{"formula": "Br6 Na1 Pu2", "sg": "R3, rhombohedral", "xc": "r2SCAN+rVV10", "total magnetic moment per atom [Bohr magnetons per atom]": 1.22}
{"formula": "In1 Sn2 Zr1", "sg": "P4/mmm, tetragonal", "xc": "r2SCAN", "CIELAB lightness L*": 84, "a* coordinate in CIELAB color space": 0.00, "b*": 7, "CIE 1976 a,b chroma": 7}
{"formula": "W1 Zn1 Zr2", "sg": "P4/mmm, tetragonal", "xc": "r2SCAN", "principal component of the electric field gradient at the zirconium site [×10²¹ V/m²]": 3.43, "Zr-site field-gradient asymmetry parameter": 0.00, "magnitude of CQ(Zr) [MHz]": 14.6, "position of the highest-frequency peak in the zirconium NQR spectrum [MHz]": 4.38, "principal component of the electric field gradient at the tungsten site [×10²¹ V/m²]": 20.6, "W-site field-gradient asymmetry parameter": 0.00}
{"formula": "Ir1 Nb3 S8", "sg": "C2/c, monoclinic", "xc": "r2SCAN+rVV10", "mean Bader basin volume V_Bader of Ir [Å^3]": 15.2, "mean Bader basin volume V_Bader of Nb [Å^3]": 11.9, "mean Bader basin volume V_Bader of S [Å^3]": 22.6}
{"formula": "SrPd2Ga2", "sg": "P4/nmm", "xc": "r2SCAN", "per-atom electron population of the occupied Pd(4d) states": 9.4, "occupied Pd 4d band centre relative to EF [eV]": -3.38, "per-atom electron population of the occupied Ga(4s) states": 1.3, "occupied Ga 4s band centre relative to EF [eV]": -6.43, "per-atom electron population of the occupied Ga(4p) states": 2.2, "occupied Ga 4p band centre relative to EF [eV]": -2.68}
{"formula": "As1 Co1 Li1", "sg": "P4/nmm, tetragonal", "xc": "r2SCAN", "ρλ along the worst axis [×10⁻¹⁶ Ω m²]": 43.2}
{"formula": "C12H8FeN10", "sg": "C2/m, monoclinic", "xc": "r2SCAN+rVV10 shifted to the HSE06 gap", "n(589 nm, E ⊥ ab)": 1.82, "index of refraction along b at a wavelength of 589 nm": 1.92, "index of refraction along a at a wavelength of 589 nm": 2.05}
{"formula": "Co2 Mn1 Ni5", "sg": "Fmm2, orthorhombic", "xc": "r2SCAN", "magnitude of CQ(Co) [MHz]": 23.8, "position of the highest-frequency peak in the cobalt NQR spectrum [MHz]": 5.09}